Compound  Space group  System  Functional  Remark  Result
Cd5Zn2Te7  R3m  -  MACE-MPA-0 (machine-learned potential)  -  Hill-averaged shear modulus G_H 13.29 GPa; Hill Young's modulus E_H 35.53 GPa; elastic tensor component C11 57.09 GPa; elastic tensor component C12 26.72 GPa; elastic tensor component C13 22.94 GPa; elastic tensor component C33 67.50 GPa
Hf2Pt3Si4  P-3m1  -  SCAN  -  reflectance (589 nm) 42.84 %; refractive index at a wavelength of 589 nm 3.532; extinction coefficient κ (λ = 589 nm) 2.044; refractive index at a wavelength of 193 nm 2.145; extinction coefficient κ (λ = 193 nm) 1.940
ZnSeO4  I4_1/a  -  r2SCAN+D3(BJ)  -  atomic volume 11.4 A^3/atom
RhNiPt2Al4  Imm2  -  HSE06 hybrid DFT  doubtful: it includes the strain energy of another functional's geometry  ΔE_f -1.05 eV per atom
Ag3Sn4  P-3m1  -  r2SCAN meta-GGA  doubtful: the average over energy may be far from the value at the Fermi level itself, and can even change the other way  density of states within about 0.2 eV of the Fermi energy 0.384 states/eV per atom
Ag2PdO2  Immm  +1% (010) biaxial strain  DFT (PBEsol)  -  computed VBM–CBM gap 0.00 eV
SnGe2Si2  Imm2  uniaxially strained by +4.5% along [100], zero transverse strain  GFN1-xTB (tight binding)  -  strain energy E_s 16.90 meV per atom; applied uniaxial stress (σ > 0 for tension) 4.555 GPa
CoPtPd2Si5  P3m1  under uniaxial strain of -3% in the [0001] direction  r2SCAN meta-GGA  -  atomic volume 15.1 A^3/atom
SiSn  Pm-3m  -  TASK  -  reflectance (589 nm) 90.49 %; refractive index at a wavelength of 589 nm 1.550; extinction coefficient κ (λ = 589 nm) 7.660; refractive index at a wavelength of 193 nm 0.278; extinction coefficient κ (λ = 193 nm) 2.464
Mg3Y4Ga  P4/mmm  +4.5% biaxial strain in the (001) plane  HSE06 hybrid DFT  -  computed VBM–CBM gap 0.00 eV
IrCo3Ni  Imm2  +2% (010) biaxial strain, out-of-plane dimension fixed  r2SCAN meta-GGA  -  density of states within about 0.4 eV of the Fermi energy 1.009 states/eV per atom; maximum spin magnetic moment on a single atom 2.056 μB; strain energy E_s 12.57 meV per atom; average of the two in-plane principal stresses (tension taken as positive) 8.485 GPa
CsPbI3  Cmcm  -  HSE06 hybrid DFT  -  computed E_g^dir 3.141 eV; median photon energy hν for optical transitions 5.477 eV
Mg2TiNbIr2Zn2  P-4m2  -  DFT (PBEsol)  -  ΔE_f -0.37 eV per atom
Cd3In2Al  Cmmm  -3.6% (001) biaxial strain  PET-MAD-S 1.6 (machine-learned potential)  -  atomic volume 22.4 A^3/atom
Hf3Pt5  Pbam  -  MVS  -  computed VBM–CBM gap 0.00 eV
CrPt5  Pm  -  r2SCAN meta-GGA  -  density of states within about 0.4 eV of the Fermi energy 1.136 states/eV per atom; maximum spin magnetic moment on a single atom 3.127 μB
YScCu2O4  P-3m1  -  DFT (PBEsol)  without LO-TO splitting  highest optical phonon frequency at Γ 734 cm⁻¹
C4H3BrN2  P21/c  -  r2SCAN+D3(BJ)  without LO-TO splitting  highest optical phonon frequency at Γ 3168 cm⁻¹
Mg2Ni2Ga3  C2/m  -  TM  doubtful: it includes the strain energy of another functional's geometry  ΔE_f -0.37 eV per atom
Mg2SnSiN4  I-42m  under uniaxial strain of -0.5% in the [001] direction  BLYP+D3(BJ)  -  computed VBM–CBM gap 1.63 eV
Sr2Hg3ZnGa4  P-4m2  -  DFT (PBEsol)  -  ΔE_f -0.39 eV per atom
Pb2TaO4  I4/mmm  -  HSE06 hybrid DFT  -  density of states within about 0.2 eV of the Fermi energy 0.357 states/eV per atom
ScHf2TiC4  P2/m  -  r2SCAN meta-GGA  -  ΔE_f -0.93 eV per atom
C2H6Se6  P2_1/c  uniaxially strained by -1.5% along [010], zero transverse strain  rVV10  -  computed E_g^dir 0.358 eV
A15 V3Ge  Pm-3n  under uniaxial strain of +3% in the [110] direction  r2SCAN meta-GGA  -  ρ 6.982 g/cm3; average distance from each atom to its closest neighbor 2.429 Å; distance from germanium to the closest atom in its first coordination shell 2.642 Å; maximum first-shell bond length around germanium 2.673 Å; mean transverse normal strain -0.997 %
ZnCdHg3S2Te3  Pm  -0.5% (001) biaxial strain  DFT (PBEsol)  -  strain energy E_s 0.432 meV per atom; average of the two in-plane principal stresses (tension taken as positive) -0.408 GPa
Hf4SnS9Se  P3m1  at 4 GPa  HSE06+D3  -  atomic volume 20.7 A^3/atom
AsH3  Ama2  -  HSE06+D3(BJ)  -  atomic volume 14.8 A^3/atom
CO2  Pnma  at 0.5 GPa  r2SCAN+D3(BJ)  -  m_h* (harmonic average over directions) 3.466 m_e
Sn2GeS6  R-3  at 4 GPa  r2SCAN+rVV10  -  electron effective mass 0.34 m_e
Co2V2O7  C2/c  -  PET-OMat-S (machine-learned potential)  without LO-TO splitting  highest optical phonon frequency at Γ 919 cm⁻¹
TiV5Ge2  P-4m2  at 12 GPa  r2SCAN meta-GGA  -  lattice parameter along the a axis 4.727 Å; c-axis lattice parameter 4.631 Å; ρ 7.186 g/cm3; average distance from each atom to its closest neighbor 2.376 Å; average first-shell bond length around the V site 2.709 Å